Simulation summary

PBEsol run on GeLaPt (space group I41md) finished: electrical resistivity at 300 K = 134.0 micro-ohm cm
r2SCAN run on AlPt4Si (space group P4/mmm) finished: electrical resistivity at 300 K = 2.5 micro-ohm cm
r2SCAN run on pentaniobium trisilicide (Nb5Si3) (space group I4/mcm) finished: electrical resistivity at 300 K = 25.4 micro-ohm cm [observed: resistivity 40 μΩ cm]
PBEsol run on epsilon-titanium monoxide finished: electrical resistivity at 300 K = 23.7 micro-ohm cm [observed: TiO (phase not stated): resistivity 170 μΩ cm]
PBEsol run on PPtTh (space group P-6m2) finished: electrical resistivity at 300 K = 73.0 micro-ohm cm
r2SCAN run on dizirconium silicide (Zr2Si) (space group I4/mcm) finished: electrical resistivity at 300 K = 20.4 micro-ohm cm [observed: resistivity 49.4 μΩ cm (tetragonal)]